First-principles data

[DFT-PBE] RuNi(10-10) surface [R-3m], film 3.7 angstroms in thickness: work function Φ = 4.7 eV
[PET-OMAD-S (machine-learned potential)] sodium (Na) [Im-3m]: G_Hill = 2.15 GPa, Young's modulus E in the Hill approximation = 5.93 GPa, C11 = 8.31 GPa, C12 = 7.85 GPa, C44 = 6.13 GPa, ν_H = 0.377 [measured: shear modulus = 2.53 GPa, Young's modulus = 6.8 GPa (bcc), C11 = 7.3 GPa (300 K), C12 = 6.2 GPa (bcc, 298 K), C44 = 4.19 GPa (cubic, single crystal, 299 K), Poisson's ratio = 0.342 (bcc)]
[DFT (LDA)] monoclinic gallium(III) selenide(010) surface, film 5.8 angstroms in thickness (remark: doubtful: it includes the strain energy of another functional's geometry): γ_surf = 0.5 J/m^2
[DFT-PBE] Y3LuO6 [Cm]: hole effective mass (harmonic mean over directions) = 0.876 m₀
[PBE+D3(BJ)] SbAs7 [Pm]: a-axis lattice constant = 6.676 angstrom, b = 3.851 angstrom, unit cell dimension c = 7.198 angstrom
[DFT-PBE] rutile vanadium dioxide, bismuth replacing vanadium, biaxial ε_∥ = +2.4% on (001), 12.5% Bi: DOS within ~0.4 eV of E_F = 0.424 states/eV per atom, spin polarization P close to the Fermi level = 85.38 %, net spin magnetisation per cell = 5.998 Bohr magnetons, largest local spin magnetic moment μ_spin = 1.124 Bohr magnetons
[rev-vdW-DF2] WMoTe4 [P-6m2], neutral Mo-on-Te antisite (next to 3 W), 24-atom cell: mean outward NN displacement Δr around the defect = -0.284 angstrom, maximum host-atom displacement Δr_max = 0.301 angstrom
[rev-vdW-DF2] ordered GeS0.5Se0.5 [P2_1/m], sheet, 2-layer: cleavage energy E_cl = 0.6 J/m^2
[revPBE] nickel monosilicide (NiSi), (100) film, about 10 Å thick, with germanium in place of the outermost silicon: DOS within ~0.2 eV of E_F = 0.436 states/eV per atom
[AM05] W6Re [P-1], molybdenum replacing rhenium, 1 of 4 replaced: DOS within ~0.4 eV of E_F = 0.591 states/eV per atom
[DFT-PBE] Hf2TiNb3N6 [P3m1]: DOS within ~0.4 eV of E_F = 0.325 states/eV per atom, G_Hill = 158.5 GPa, Young's modulus E in the Hill approximation = 401.0 GPa, C11 = 537.8 GPa, C12 = 167.3 GPa, C13 = 142.3 GPa
[SCAN] ordered Ge0.7Si0.3 [R3m], neutral germanium monovacancy (site 1 of 7), 40-atom simulation cell, Ge-rich chemical potentials (remark: doubtful: it includes the strain energy of another functional's geometry): ΔE_f = 3.0 eV